Calculated properties

We ran r2SCAN on a neutral Ta vacancy in Ta2NbN3 in R32 (24-atom cell) (remark: doubtful: the moment doesn't fit the electron count, so bands are partly filled on this k-mesh) and found that its calculated E_gap (HOMO-LUMO) is 0.000 eV. When a P atom occupying a C lattice site in Ti2CN in P4/mmm, No. 123 (1/8 substitution) is calculated with PBEsol, the energy of substitution is 1.8 eV. When the (11-20) surface of GaAlP2 in P3m1 (5.8 Å film) is calculated with TPSS (remark: doubtful: it includes the strain energy of another functional's geometry), the surface energy is 0.8 J/m2. We ran LDA on ordered AlP0.75As0.25 in P-4m2, No. 115 (+1.5% biaxial strain in the (001) plane) and found that its calculated largest energy gap near the Fermi level is 1.288 eV and its calculated E_gap (HOMO-LUMO) is 1.288 eV. When the Mo4Ag (0 1 0) surface in Fmmm, No. 69 (slab thickness = 6.6 Å) is calculated with PBE, the mean distance to the closest neighbouring atom is 2.659 Å, the geometric slab thickness excluding atomic radii is 4.691 Å and the minimum nearest-neighbour distance is 2.592 Å. When a (0001) film of Cu (about 13 Å thick, with Ir for the outermost Cu) is calculated with SCAN, the DOS within ~0.2 eV of EF is 0.697 states/eV per atom. When the FeBiI (1 0 0) surface in Pmn2_1, No. 31 (slab thickness = 5.6 Å) is calculated with PBE (remark: doubtful), the surface energy is 0.3 J/m2. We ran PBEsol on a freestanding sheet of Sb2Se3 and found that its E_vac − E_VBM is 5.1 eV.